Simulation summary

orthorhombic O$_3$SnSr (Imma) (-1% biaxial strain in the (100) plane) was studied in r2SCAN, where its effective mass of electrons equals 0.34 m0.
Within BEEF-vdW, Ni2Au3CuSn6 (P-31c) (at 4 GPa) is found to have a density of states N(E) averaged over approximately E$_F$ ± 0.4 eV of 0.379 states/eV per atom.
hexagonal AsC$_2$GaMn$_4$ (P$\bar{6}$m2) (at 4.5 GPa) was studied in r2SCAN (remark: doubtful: two programs disagree under PBEsol), where its imaginary refractive index (589 nm) equals 3.008.
Within r2SCAN, Ba2CaAu (Pmmn) (-0.8% biaxial strain in the (100) plane) is found to have an atomic volume of 44 Å³ per atom.
Within HSE06, monoclinic Al$_2$CoMnPt$_2$Ti$_2$ (C2) (remark: not the ground state) is found to have a net magnetic moment μ of 0.2 Bohr magnetons per atom.
Within HSE06, tetragonal Nb$_8$Ti (I4/mmm) (-1.2% biaxial strain in the (100) plane) is found to have an atomic volume of 18 Å³ per atom.
Sc2CF2 (R-3m) (+0.75% shear strain between [11-20] and [0001]) was studied in LDA, where its calculated electronic band gap equals 0.9 eV.
Within r2SCAN, Ti4Ni2Si3Ge (Amm2) is found to have a density of states N(E) averaged over approximately E$_F$ ± 0.2 eV of 0.546 states/eV per atom.
Within r2SCAN+D3(BJ), rhombohedral S$_3$SeVW (R3m) is found to have a net magnetic moment μ of 0.2 Bohr magnetons per atom.
Within vdW-DF2, HfPtNi4 (F-43m) (+2.25% shear strain between [001] and [110]) is found to have a density of states N(E) averaged over approximately E$_F$ ± 0.2 eV of 0.977 states/eV per atom.
Within optPBE-vdW, rhombohedral BiO$_6$Pb$_2$Sc (R$\bar{3}$) (-0.75% uniaxial strain along [0001]) (remark: doubtful) is found to have a harmonic average of the effective mass of holes over crystal directions of 1.598 m0.
orthorhombic Ag$_2$Al (Pmmn) (-1.5% biaxial strain in the (001) plane) was studied in PBEsol, where its density of states N(E) averaged over approximately E$_F$ ± 0.2 eV equals 0.315 states/eV per atom, its energy relative to the unstrained structure equals 3.510 meV/atom and its mean in-plane stress σ$_∥$ (positive = tensile) equals -2.483 GPa.
Within PET-OMat-S (machine-learned potential), tetragonal Ag$_4$Ni$_5$ (I4/mmm) is found to have a frequency of the lowest Γ-point optical mode (negative values denote imaginary frequencies) of 56.62 1/cm.
Within r2SCAN+D3(BJ), CH3N3O2S (P-1) is found to have a frequency of the lowest Γ-point optical mode (negative values denote imaginary frequencies) of 51.16 1/cm.
Within MACE-MPA-0 (machine-learned potential), Tl2CdGeO4 (I-4) (remark: without LO-TO splitting) is found to have a highest phonon wavenumber at q = 0 (without LO–TO splitting) of 688 1/cm.
triclinic CoMoNi$_2$Si$_4$W (P1) was studied in r2SCAN, where its atomic volume equals 14 Å³ per atom.